Calculations on hexagonal YAlO3 [P63/mmc] with GW (G0W0@PBE) yield a calculated smallest direct gap of 5.953 eV.

Calculations on the cesium rubidium hafnium iodide CsRbHfI6 [F-43m] with DFT-HSE06 yield a calculated smallest direct gap of 2.984 eV.

With HSE06@PBE, we obtain for Zn6S2Se3Te [Cm] (-3.6% uniaxial strain along [010], other dimensions held) a calculated smallest direct gap of 1.958 eV.

Calculations on Ti2N2O [Cmc21] (+1.5% uniaxial strain along [100]) with DFT-PBE yield a calculated smallest direct gap of 2.198 eV.

Calculations on the yttrium lanthanum aluminum oxide YLaAl2O6 [P-3m1] with HSE06@PBE yield a calculated smallest direct gap of 5.287 eV.

Calculations on SnSi2CO8 [P-4m2] with PBE+U yield a calculated smallest direct gap of 3.095 eV.

Calculations on the indium vanadium oxide InVO4 [Cmmm] with LAK yield a calculated smallest direct gap of 0.955 eV.

Measurements on unstrained ZnO (adamantine, P63mc) find a band gap of 3.3 eV (300 K). Calculations on wurtzite ZnO [P63mc] (-2.4% biaxial strain in the (0001) plane, other dimensions held) with HSE06@PBE yield a calculated smallest direct gap of 2.672 eV.

With DFT-HSE06, we obtain for a nanosheet of ordered AlSe0.5S0.5 (on the lattice of Ga2SeS) a calculated smallest direct gap of 3.454 eV.

With HSE06@PBE, we obtain for a nanosheet of gallium telluride GaTe a calculated smallest direct gap of 2.731 eV.

With HSEsol, we obtain for Sc3InN4 [C2/m] (at 6 GPa) a calculated smallest direct gap of 2.377 eV.

With DFT-r2SCAN, we obtain for the scandium indium aluminum oxide Sc2InAlO6 [P-6m2] a calculated smallest direct gap of 3.278 eV.